Q: What does HSE06 give for TiRuCoAl (space group Pmmm)?
A: The mean atomic volume is 12.8 A^3/atom.

Q: What does HSE06 give for Cr2Se2ClI (space group Pmm2) (biaxially strained by +3% in the (001) plane)?
A: The calculated energy band gap is 0.94 eV.

Task: estimate the PBEsol result for K3AsP2 (space group C2/c) (remark: doubtful).
Answer: hole effective mass (harmonic mean over directions) 2.606 m0

Q: What does GW (G0W0 from PBEsol) give for In2SnF4 (space group I4/mmm)?
A: The onset energy of strong light absorption (abs. coeff. 10/μm) is 3.167 eV, the 589 nm reflectivity is 18.23 %, the 589 nm refractive index is 2.490, the optical constant k at λ = 589 nm is 0.000, the 193 nm refractive index is 1.068 and the optical constant k at λ = 193 nm is 1.106.

Task: estimate the PBEsol result for Mn4HgO5 (space group I4/m) (lattice parameters set to Cd4HgO5 values).
Answer: net spin moment 1.86 μB/atom

Q: What does rev-vdW-DF2 give for Sn2PtS3Se3 (space group P3m1) (uniaxial strain ∥ [1-100]: -1%)?
A: The mean atomic volume is 22.8 A^3/atom.

Q: What does PBEsol give for NpSi3 (space group P4/mmm) (biaxially strained by +2.4% in the (001) plane)?
A: The calculated energy band gap is 0.00 eV.

Q: What does r²SCAN give for RuNi3 (space group Pm-3m)?
A: The Poisson's ratio ν_H in the Hill approximation is 0.322, the polycrystalline longitudinal sound velocity is 6.173 km s⁻¹, the aggregate shear-wave velocity V_S is 3.162 km s⁻¹ and the Debye temperature from elastic constants is 470.2 K.

Q: What does r²SCAN give for Cr3FeCo4 (space group I4/mmm) (remark: doubtful)?
A: The electronic DOS in a window of about ±0.4 eV centered on the Fermi energy is 0.905 states/eV per atom and the largest on-site spin moment is 2.642 μ_B.

Q: What does BEEF-vdW give for PdAu (space group Pm-3m)?
A: The electronic DOS in a window of about ±0.2 eV centered on the Fermi energy is 0.787 states/eV per atom and the average v_F is 4.087 10⁵ m/s.

Task: estimate the r²SCAN result for In3Ga4P6As (space group Cm) ((100) plane strained biaxially by -2.25%, remaining dimensions unchanged) (remark: doubtful).
Answer: m_e* 0.21 m0

Q: What does HSE06 give for CoGe2 (space group C2/m) (+3% biaxial strain in the (001) plane)?
A: The electronic DOS in a window of about ±0.2 eV centered on the Fermi energy is 0.379 states/eV per atom.

Task: estimate the MACE-MPA-0 (machine-learned potential) result for NaZnGa2 (space group Cmcm).
Answer: lowest Γ-point phonon frequency excluding acoustic modes (imaginary reported as negative) 66.71 cm^-1

Task: estimate the rVV10 result for C2H8Cl2N4S2Zn (space group P-1) (remark: without LO-TO splitting).
Answer: highest phonon wavenumber at q = 0 (without LO–TO splitting) 3540 cm^-1

Q: What does r²SCAN give for PtTeSe (space group Pmn21)?
A: The mean atomic volume is 23.4 A^3/atom.

Task: estimate the PET-OMAD-S (machine-learned potential) result for V3Al (space group P4/mmm).
Answer: formation energy per atom -0.10 eV/atom